r²SCAN run on Fe2Ba3O8 (space group C2/m, No. 12), (001) facet finished: surface energy = 0.43 J/m²
r²SCAN run on Mn2BaSb2 (space group I4/mmm, No. 139), (001) facet finished: surface energy = 0.49 J/m²
r2SCAN+U run on Tc3SnCu3CaO12 (space group P2_1/m, No. 11) (remark: the magnetic order is undecided) finished: net moment = 0.15 μB per atom
r²SCAN run on Ca4SrBa3Si4 (space group Pm, No. 6) finished: density = 3.30 g/cm³, energy above competing phases = 4 meV/atom, cohesive energy = 3.44 eV/atom
HSE run on AlMnBeBO6 (space group C2, No. 5) finished: theoretical band gap = 3.11 eV
r²SCAN run on ZrMg3O5 (space group Pca2_1, No. 29) finished: volume = 10.5 Å³ per atom
r2SCAN+U run on Cu3Sr2O5 (space group Cmmm, No. 65) finished: shear modulus = 57 GPa, Young's modulus = 148 GPa
r2SCAN+rVV10 run on Ga10Ag15P13 (space group P3, No. 143), spin-restricted finished: energy of formation = -0.23 eV per atom
r2SCAN+U run on WTaO5 (space group P2_1/m, No. 11) (remark: the magnetic order is undecided) finished: largest atomic moment = 0.37 μB, magnetisation = 0.12 T, lead of parallel spins over the best other order = 0.0 meV per magnetic atom
r²SCAN run on Ti2P (space group Pnma, No. 62) finished: net moment = 0.00 μB per atom
HSE run on Fe6Mn3Ni14Si7O40 (space group Cm, No. 8) finished: theoretical band gap = 0.85 eV
r²SCAN run on InMnAu2 (space group Fm-3m, No. 225) (remark: the magnetic order is undecided) finished: net moment = 1.07 μB per atom
r2SCAN+U run on IrFeNa2O6 (space group R3, No. 146) finished: volume = 12.2 Å³ per atom
r²SCAN run on IrP2O5 (space group P-1, No. 2) finished: net moment = 0.00 μB per atom
r2SCAN+rVV10 run on GeMo2O7 (space group P2/c, No. 13) finished: density = 4.94 g/cm³, energy above competing phases = 134 meV/atom, cohesive energy = 5.53 eV/atom
r2SCAN+rVV10 run on Ta4TiSe6S2 (space group P6_3/mmc, No. 194) (remark: the magnetic order is undecided) finished: largest atomic moment = 0.70 μB, magnetisation = 0.04 T, size of the spin polarisation at Fermi level = 14 %, lead of parallel spins over the best other order = 1.9 meV per magnetic atom